TiZnGa in P63/mmc was studied in PBEsol, where its average volume per atom equals 14.8 Å³ per atom.
Within LDA, neutral Ba<sub>i</sub> in Ba<sub>2</sub>FeTaO<sub>6</sub> in P4/mmm (30-atom simulation cell, with respect to the elemental phases) (remark: not the ground state; doubtful: it includes the strain energy of another functional's geometry) is found to have an energy of formation of 6.45 eV.
Y<sub>12</sub>Pb<sub>2</sub>As<sub>7</sub>Sb<sub>7</sub> in R-3 (well-separated dopants) was studied in PBEsol, where its electronic density of states near the Fermi level (within about 0.4 eV) equals 0.311 states/eV per atom and its energy change ΔE on forming the pair from isolated defects equals -0.035 eV.
Within PET-OMat-S (machine-learned potential), NbRh2Al3 in P4/mmm is found to have a ΔE<sub>f</sub> of -0.81 eV atom⁻¹.
Within HSE06, a neutral Pt-on-Au antisite (site 5 of 5) in PtAu15 in P-6m2 (32-atom cell) is found to have an electronic density of states near the Fermi level (within about 0.4 eV) of 0.281 states/eV per atom.
Co<sub>Si</sub> (site 5 of 5) in Sn<sub>6</sub>Si<sub>5</sub>C in Cm (1 of 15 replaced) was studied in LDA, where its electronic density of states near the Fermi level (within about 0.4 eV) equals 0.204 states/eV per atom.
The (11-20) surface of VMoMnFeAl in R3m (6.1-Å-thick slab) was studied in HSE06, where its calculated VBM–CBM gap equals 0.00 eV.
Within r²SCAN+SOC, neutral V<sub>In</sub> (site 4 of 7) in In<sub>7</sub>As<sub>5</sub>Sb<sub>2</sub> in Cm (42-atom simulation cell, with respect to the elemental phases) (remark: doubtful: it includes the strain energy of another functional's geometry) is found to have an energy of formation of 2.45 eV.
Within r2SCAN, the (110) surface of CoPt<sub>2</sub> in I4<sub>1</sub>/amd (5.4-Å-thick slab) is found to have a surface energy of 2.06 J m-2.
Within HSE03, the (10-10) surface of Sr<sub>2</sub>Ni<sub>3</sub> in P-3m1 (3.5-Å-thick slab) (remark: doubtful: it includes the strain energy of another functional's geometry) is found to have a surface energy of 0.80 J m-2.
BaSc4Al5 in P4/mmm was studied in PBEsol, where its C<sub>33</sub> equals 92.74 GPa, its C<sub>44</sub> equals 65.90 GPa and its Poisson's ratio (Hill) equals 0.318.
LaPdGeN in P4/nmm was studied in BLYP, where its electronic density of states near the Fermi level (within about 0.4 eV) equals 0.397 states/eV per atom.
Bi<sub>Sb</sub> in La<sub>2</sub>AsSb in R-3m (1 of 7 replaced) was studied in HSE06, where its electronic density of states near the Fermi level (within about 0.4 eV) equals 0.088 states/eV per atom.
Ti<sub>6</sub>AuAs<sub>2</sub> in P-62m was studied in r2SCAN, where its electronic density of states near the Fermi level (within about 0.2 eV) equals 0.646 states/eV per atom.
Li3ZnSc8Ni4 in I4/mmm was studied in PBEsol+DMFT, where its largest persistent d-electron local moment in the paramagnet equals 0.057 Bohr magnetons, its maximum instantaneous local moment of a d shell equals 1.026 Bohr magnetons and its quasiparticle mass enhancement equals 1.067.
Within HSE06, CdTiAlGa in Pmm2 is found to have an electronic density of states near the Fermi level (within about 0.4 eV) of 0.269 states/eV per atom.